Relaxed structures from a DFT study of the reaction GaH(g) + H* → GaH2* (insertion in a surface bond) at a surface N atom on H-covered AlN(000-1)

They can include metastable forms and reference structures, such as a clean host or a free molecule. Learned potentials proposed many of the starting structures, and made any amorphous part.

A slab (Al48GaH28N51), relaxed in r2SCAN+rVV10 with the first 45 atoms held:
128
Lattice="10.7519 0 0 -5.3759 9.3114 0 0 0 25" pbc="T T F"
H 0.842 0.057 6
H 2.317 0.795 6
H 7.594 2.252 6
H 6.218 3.161 6
H 7.692 3.899 6
H 2.218 5.356 6
H 0.842 6.265 6
H 2.317 7.003 6
H -3.158 8.459 6
N 1.792 0 6.337
N 7.168 3.104 6.337
N 1.792 6.208 6.337
H 7.168 0 6.707
H -0.896 1.552 6.707
H 4.48 1.552 6.707
H 1.792 3.104 6.707
H -0.896 4.656 6.707
H 4.48 4.656 6.707
H -3.584 6.208 6.707
H -0.896 7.76 6.707
H 4.48 7.76 6.707
Al 1.792 0 8.287
Al 7.168 0 8.287
Al -0.896 1.552 8.287
Al 4.48 1.552 8.287
Al 1.792 3.104 8.287
Al 7.168 3.104 8.287
Al -0.896 4.656 8.287
Al 4.48 4.656 8.287
Al -3.584 6.208 8.287
Al 1.792 6.208 8.287
Al -0.896 7.76 8.287
Al 4.48 7.76 8.287
N 3.584 0 8.875
N 8.96 0 8.875
N 0.896 1.552 8.875
N 6.272 1.552 8.875
N -1.792 3.104 8.875
N 3.584 3.104 8.875
N 0.896 4.656 8.875
N 6.272 4.656 8.875
N -1.792 6.208 8.875
N 3.584 6.208 8.875
N -4.48 7.76 8.875
N 0.896 7.76 8.875
Al 8.96 0 10.749
Al 3.584 3.104 10.749
Al -1.793 6.208 10.749
Al 3.577 0.001 10.764
Al 0.899 1.546 10.764
Al 6.275 1.558 10.764
Al 8.953 3.103 10.764
Al 0.898 4.659 10.759
Al 6.275 4.65 10.765
Al 3.581 6.208 10.761
Al -4.477 7.765 10.765
Al 0.898 7.756 10.76
N 1.792 0 11.396
N -0.896 1.551 11.37
N 4.479 1.553 11.37
N 1.792 3.105 11.37
N 7.168 3.103 11.396
N -0.895 4.656 11.37
N 4.478 4.656 11.373
N -3.583 6.208 11.37
N 1.792 6.208 11.383
N -0.895 7.759 11.37
N 4.478 7.759 11.373
N 1.792 9.31 11.37
Al 7.162 0.002 13.245
Al 4.485 1.541 13.247
Al -0.891 1.562 13.247
Al 1.786 3.102 13.245
Al -0.895 4.649 13.246
Al 7.155 6.208 13.247
Al -0.895 7.766 13.245
Al 1.792 0 13.298
Al 7.168 3.104 13.298
Al 4.484 4.663 13.252
Al 1.797 6.208 13.267
Al 4.484 7.752 13.251
N 8.959 0.003 13.878
N 6.264 1.533 13.874
N 0.888 1.571 13.874
N -1.772 3.106 13.875
N 3.583 3.101 13.878
N 0.894 4.652 13.874
N 6.262 4.671 13.874
N -1.794 6.208 13.876
N 3.587 6.208 13.882
N 6.262 7.745 13.874
N 0.894 7.763 13.873
N -1.772 9.309 13.875
Al 8.965 0.005 15.741
Al 3.59 3.099 15.74
Al 0.906 4.69 15.747
Al -1.802 6.208 15.738
Al 0.905 7.726 15.746
Al 0.927 1.495 15.767
Al 6.303 1.609 15.767
Al 8.893 3.105 15.772
Al 6.303 4.597 15.771
Al 3.554 6.207 15.774
Al -4.449 7.818 15.771
Al -1.859 9.31 15.772
N 1.791 0.003 16.296
N 4.482 1.546 16.337
N -0.894 1.558 16.337
N 1.791 3.112 16.336
N 7.168 3.1 16.296
N 4.48 4.648 16.324
N -0.897 4.659 16.331
N 1.788 6.208 16.336
N 7.162 6.208 16.336
N -0.897 7.756 16.33
N 4.48 7.766 16.325
N 1.79 9.303 16.336
H 4.455 4.705 17.348
H 4.458 7.711 17.349
H 7.165 0.005 17.359
H 9.854 1.545 17.36
H 4.479 1.559 17.36
H 1.793 3.098 17.36
H -0.882 4.692 17.355
H -3.581 6.208 17.359
H -0.878 7.723 17.354
Ga 1.718 6.23 18.442
H 3.417 6.191 18.531

A slab (Al48GaH28N51), relaxed in r2SCAN+rVV10 with the first 45 atoms held:
128
Lattice="10.7519 0 0 -5.3759 9.3114 0 0 0 25" pbc="T T F"
H 0.842 0.057 6
H 2.317 0.795 6
H 7.594 2.252 6
H 6.218 3.161 6
H 7.692 3.899 6
H 2.218 5.356 6
H 0.842 6.265 6
H 2.317 7.003 6
H -3.158 8.459 6
N 1.792 0 6.337
N 7.168 3.104 6.337
N 1.792 6.208 6.337
H 7.168 0 6.707
H -0.896 1.552 6.707
H 4.48 1.552 6.707
H 1.792 3.104 6.707
H -0.896 4.656 6.707
H 4.48 4.656 6.707
H -3.584 6.208 6.707
H -0.896 7.76 6.707
H 4.48 7.76 6.707
Al 1.792 0 8.287
Al 7.168 0 8.287
Al -0.896 1.552 8.287
Al 4.48 1.552 8.287
Al 1.792 3.104 8.287
Al 7.168 3.104 8.287
Al -0.896 4.656 8.287
Al 4.48 4.656 8.287
Al -3.584 6.208 8.287
Al 1.792 6.208 8.287
Al -0.896 7.76 8.287
Al 4.48 7.76 8.287
N 3.584 0 8.875
N 8.96 0 8.875
N 0.896 1.552 8.875
N 6.272 1.552 8.875
N -1.792 3.104 8.875
N 3.584 3.104 8.875
N 0.896 4.656 8.875
N 6.272 4.656 8.875
N -1.792 6.208 8.875
N 3.584 6.208 8.875
N -4.48 7.76 8.875
N 0.896 7.76 8.875
Al 8.96 -0.001 10.749
Al 3.584 3.104 10.749
Al -1.793 6.207 10.749
Al 3.58 0 10.76
Al 0.898 1.549 10.76
Al 6.276 1.557 10.764
Al 8.953 3.104 10.764
Al 0.899 4.662 10.764
Al 6.275 4.65 10.766
Al 3.578 6.208 10.766
Al -4.479 7.762 10.761
Al 0.9 7.754 10.765
N 1.792 0 11.383
N 7.169 0 11.37
N -0.895 1.551 11.37
N 4.479 1.551 11.37
N 1.792 3.102 11.37
N 7.168 3.104 11.396
N -0.896 4.657 11.37
N 4.48 4.655 11.37
N -3.584 6.209 11.373
N 1.791 6.208 11.396
N -0.897 7.76 11.37
N 4.481 7.76 11.373
Al 7.156 0.001 13.247
Al 4.485 1.548 13.246
Al -0.895 1.558 13.245
Al 1.786 3.106 13.245
Al -0.89 4.646 13.247
Al 4.486 4.667 13.247
Al -0.891 7.764 13.245
Al 7.168 3.104 13.298
Al 1.792 6.207 13.298
Al 7.16 6.208 13.252
Al 4.484 7.752 13.252
Al -3.586 9.307 13.267
N 3.588 0 13.873
N 8.958 0.002 13.877
N 6.26 1.536 13.875
N 0.894 1.555 13.873
N -1.771 3.102 13.874
N 3.584 3.105 13.876
N 0.888 4.637 13.876
N 6.264 4.672 13.875
N -1.79 6.207 13.879
N 3.601 6.208 13.874
N 0.884 7.776 13.873
N 6.27 7.756 13.882
Al 3.552 0.01 15.745
Al 0.92 1.525 15.746
Al 3.589 3.112 15.738
Al -1.79 6.201 15.741
Al 3.576 9.309 15.74
Al 6.304 1.611 15.772
Al 8.895 3.105 15.768
Al 6.307 4.6 15.772
Al 0.93 4.712 15.772
Al 3.517 6.209 15.771
Al 0.93 7.704 15.767
Al -4.467 7.787 15.775
N 1.795 0.004 16.334
N 7.162 0.002 16.337
N -0.888 1.549 16.337
N 4.478 1.555 16.329
N 1.795 3.101 16.332
N 7.171 3.103 16.296
N -0.892 4.651 16.337
N 4.483 4.661 16.336
N -3.579 6.206 16.327
N 1.789 6.209 16.295
N -0.902 7.765 16.335
N 4.472 7.762 16.322
H 4.535 7.76 17.346
H 4.437 1.551 17.353
H 9.849 1.551 17.36
H 1.818 3.073 17.356
H -0.901 4.661 17.36
H 4.478 4.653 17.359
H 7.136 6.252 17.35
H -0.888 7.762 17.359
H 1.798 9.309 17.359
Ga 1.887 0.033 18.44
H -4.449 7.944 18.529
